an adlayer of SiCl on Si/Ti-terminated C54-TiSi2(131) (axes a < b < c), 1.11 nm² cell
functional: r2SCAN+rVV10//rev-vdW-DF2
remark: not checked against measurements
mean formation energy per adsorbate at 3.6 per nm², referenced to SiH4(g), HCl(g) and H2(g): -1.76 eV
mean formation energy per adsorbate at 5.4 per nm², referenced to SiH4(g), HCl(g) and H2(g): -1.61 eV
mean formation energy per adsorbate at 7.2 per nm², referenced to SiH4(g), HCl(g) and H2(g): -1.46 eV
mean formation energy per adsorbate at 9.0 per nm², referenced to SiH4(g), HCl(g) and H2(g): -1.34 eV
mean formation energy per adsorbate at 10.0 per nm², referenced to SiH4(g), HCl(g) and H2(g): -1.19 eV

amorphous HfO2 surface with an OH density of 6.7 nm⁻², reaction HfCl4 → HfCl3* + Cl* at a full inhibitor layer of butylamine (bound by BuNH2 + OH* → C4H10N* + H2O; 4.2 per nm²), cell footprint 1.19 nm²
functional: r2SCAN+rVV10
remark: not checked against measurements; one patch of a glass that a learned potential made; other bonds change too
adsorbed-product state energy with respect to the isolated reactants: -2.16 eV

step in which adsorbed Al(CH3)2Cl2 and adsorbed Rh(PF3)2 react to give adsorbed Rh(CH3)(PF3)2 and adsorbed Al(CH3)Cl2 on Al/Rh-terminated RhAl(110)
functional: harmonic transition-state theory on r2SCAN+rVV10//rev-vdW-DF2
remark: the same calculation in rev-vdW-DF2 missed its lab check on barriers
log10(kf/s⁻¹) at 200 °C, per site at unit coverages: -4.3
log10(kf/s⁻¹) at 300 °C, per site at unit coverages: -1.3
log10(kf/s⁻¹) at 400 °C, per site at unit coverages: 0.7
log10(k_rev/s⁻¹) at 300 °C, per site at unit coverages: -0.4

polar Pca2₁ orthorhombic ZrO2, (101) film with εxx = εyy = 0% in the film plane, monodomain, index 1 for the long axis, index 3 for the polarization direction relative to fluorite
functional: r2SCAN
remark: not checked against measurements
elastic stiffness C44: 86 GPa
elastic stiffness C55: 84 GPa
elastic stiffness C66: 122 GPa

CH3N(CH)NH2 adsorbed on Ni(111)
functional: optB88-vdW//rev-vdW-DF2
remark: the same calculation in rev-vdW-DF2 missed its lab check
formation energy referenced to gas-phase CH4, NH3 and H2: 2.82 eV

Mo5Si3 [I4/mcm], 0.2 at.% excess Mo
functional: RPBE + dilute-defect thermodynamics
remark: the same calculation in r2SCAN missed its lab check on diffusion in compounds; a lower path may exist
Q_eff(V_Mo, ⟂ c, 300 °C) = E_f + Em: 5.66 eV
Q_eff(V_Si, ⟂ c, 300 °C) = E_f + Em: 6.04 eV
apparent basal-plane diffusion activation energy at 300 °C, Mo antisite–vacancy complex mechanism, formation plus migration: 4.50 eV
apparent basal-plane diffusion activation energy at 300 °C, Si antisite–vacancy complex mechanism, formation plus migration: 7.98 eV
total effective activation energy for diffusion perpendicular to the c axis by vacancy pairs (divacancies) at 300 °C, formation plus migration: 4.87 eV

gas-phase dissociative ionization e⁻ + Hdmae → dmae⁺ (rearranged) + H + 2 e⁻, parent molecule: 2-dimethylaminoethanol, dmae: 2-dimethylaminoethoxyl radical
functional: r2SCAN-D4//ωB97X-D3(BJ)
thermochemical threshold at 0 K: 9.24 eV

Si(001)-2x1:H, reaction PH3(g) + H* → PH2* + H2(g) (exchange with a surface group; the two bonds swap partners) at a surface Ge atom next to Ge, cell cross-section 2.36 nm² parallel to the surface
functional: transition-state theory on RPBE//r2SCAN+rVV10
remark: not checked against measurements
log10 of the reaction rate per free site in s⁻¹ from the gas at 1 Torr and 400 °C: -13.5
log10 of the reaction rate per free site in s⁻¹ from the gas at 1 Torr and 600 °C: -9.6
log10 of the reaction rate per free site in s⁻¹ from the gas at 1 Torr and 800 °C: -7.1
log10 of the reaction rate per free site in s⁻¹ from the gas at 1 Torr and 1000 °C: -5.4

gaseous LaCl3(NHMe2), name: trichloro(dimethylamine)lanthanum
functional: B2GP-PLYP-D3(BJ)//ωB97X-D3(BJ)
remark: not checked against measurements
ionization energy without geometry relaxation: 10.44 eV
adiabatic IE to a weakly bound cationic complex of fragments: 8.94 eV
vertical electron affinity: 0.10 eV
AEA: 0.60 eV
vertical detachment energy (VDE) of the anion: 1.21 eV

gas-phase reaction Rh(acac)(cod) → Rh(CH3)(cod) + CH3C(O)CHCO, acac: acetylacetonate, cod: 1,5-cyclooctadiene
functional: ωB97M-V//PBE0-D3(BJ)
remark: this method missed its lab check on main-group barriers; the saddle lies below the separated products; a bond opens before this saddle, over an unknown barrier
enthalpy of activation at 298 K for a single step: 185.6 kJ/mol

gas-phase reaction e + MnBr(CO)5 → CO⁺ + MnBr(CO)4 + 2e
functional: r2SCAN-D4//ωB97X-D3(BJ)
remark: not checked against measurements
thermochemical threshold at 0 K: 15.19 eV

a-In–Ga–Zn–O with cation ratio In:Ga:Zn = 1:1:4, Zn atom (bonded to 5 O; 3.77 Å from the defect) at an O vacancy holding one H (charge -1; as H on metal; the missing O was bonded to 1 Ga and 2 Zn; nearest metals Zn at 1.6 Å, Zn at 1.7 Å, Zn at 2.1 Å, Zn at 2.2 Å and Zn at 3.3 Å)
functional: LAK on r2SCAN geometries
remark: such values missed their lab check; a learned potential made the glass; it may ionize in a larger cell; metals trap two of the electrons, and in HSE06 such forms are almost never as stable as charge +1; includes a lasting rearrangement of the glass
QCC C_Q for Zn-67: 19.6 MHz

amorphous indium-gallium oxide (1:2 In:Ga), O atom (neighbours Ga at 1.83 Å (which has 4 O), Ga at 1.89 Å (4 O), Ga at 1.97 Å (5 O); 2.29 Å from the defect) at an O vacancy holding one H (charge +1; as H on metal; the missing O was bonded to 4 Ga; nearest metals Ga at 1.8 Å, Ga at 2.0 Å, Ga at 2.2 Å, Ga at 2.2 Å and Ga at 3.3 Å)
functional: r2SCAN
remark: such values missed their lab check; a learned potential made the glass
¹⁷O QCC (C_Q): 5.45 MHz
quadrupolar asymmetry parameter ηQ: 0.23

elementary step CHCHCHC* + * → CCHCHC* + H* on Co(0001)
functional: harmonic transition-state theory on optB88-vdW//rev-vdW-DF2
remark: the same calculation in rev-vdW-DF2 missed its lab check on barriers
log₁₀ of the forward rate constant kf (s⁻¹) at 200 °C: 9.5
log₁₀ of the forward rate constant kf (s⁻¹) at 300 °C: 10.2
log₁₀ of the forward rate constant kf (s⁻¹) at 400 °C: 10.7
log10(k_rev/s⁻¹) at 300 °C, per site at unit coverages: 8.9

gas-phase reaction TiCl3(OEt) → TiCl3(OH) + C2H4
functional: PBE0-D3(BJ)
remark: not checked against measurements
ΔrH(298 K): 95.0 kJ/mol
ΔS(298 K, 1 bar) for the reaction: 164 J/(mol K)

the gas-phase dissociation Si(SH)4 → Si(SH)3 + SH
functional: ωB97M-V//ωB97X-D3(BJ)
remark: not checked against measurements
0 K bond dissociation energy: 3.74 eV

AlAs/GaAs(001) with the AlAs coherently strained to the substrate, As atom (bonded to 2 Al at 2.45 Å and 2 Ga at 2.46 Å; 0.7 Å into the GaAs from the interface) in a stack
functional: r2SCAN ΔSCF on HSE06 geometries
remark: atoms' shifts narrowly missed their lab check; one small model of the interface
arsenic 3d binding energy minus its average over the interior of the GaAs: -0.09 eV

gas-phase dissociative electron attachment e⁻ + ZnH(OtBu) → ZnH + OtBu⁻
functional: CCSD(T)//ωB97X-D3(BJ)
remark: not checked against measurements
thermochemical threshold at 0 K: 2.23 eV

C2H4 adsorbed on the Si-terminated Mo3Si(110) surface
functional: RPBE//rev-vdW-DF2
remark: the same calculation in rev-vdW-DF2 missed its lab check
adsorption energy E_ads (negative = bound): -0.15 eV
formation energy referenced to gas-phase CH4 and H2: 2.28 eV

HfO2 (Pca2₁) doped with Sn at 18.8% of the cation sublattice, mechanically free, single SQS configuration Hf26Sn6O64, uniform polarization flip, spacer layers turn polar and polar layers turn into spacers
functional: r2SCAN+rVV10
remark: this method missed its lab check; real films switch at far lower fields
intrinsic switching field from the maximum slope of the energy path, forward: 13.1 MV/cm
intrinsic Ec from the steepest slope of the path (backward): 14.4 MV/cm

unimolecular decomposition of the free OsCl4 cation to Cl + OsCl3⁺
functional: ωB97M-V//ωB97X-D3(BJ)
remark: not checked against measurements
ΔE_diss(0 K): 2.48 eV

adatom of H on free-standing monolayer WS2 (2H) under 2% biaxial compression
functional: HSE06
remark: such sites, shapes and spins missed their lab check
total spin magnetisation (q = +1): 0.0 Bohr magnetons
distance from H to the nearest S atom, charge state q = +1: 1.35 Å
height of the H atom above the outermost atomic plane (q = +1): 1.26 Å
net Bader charge of H in the +1 charge state: 0.12 e
total spin magnetisation (q = 0): 1 Bohr magnetons
distance from H to the nearest S atom, charge state q = 0: 1.41 Å

Al(CH3) on the mixed aluminum/nickel-terminated NiAl (110) surface
functional: RPBE//rev-vdW-DF2
remark: the same calculation in rev-vdW-DF2 missed its lab check
ΔEf (vs. Al(s), CH4(g), H2(g)): -0.04 eV

clean Ru(0001) surface, reaction Ru(EtCp)2 → C14H17Ru* + H* (by C-H scission; Ru(EtCp)2 = bis(ethylcyclopentadienyl)ruthenium) at a full inhibitor layer of hexafluoroacetylacetone (enol) (bound by Hhfac → C5HO2F6* + ½ H2; 2.5 per nm²), cell footprint 1.57 nm²
functional: r2SCAN+rVV10
remark: the inhibitors move aside, over an unknown barrier
Bader net atomic charge of the reacting C at the saddle point: -0.16 e
Bader net atomic charge of the reacting H at the saddle point: -0.02 e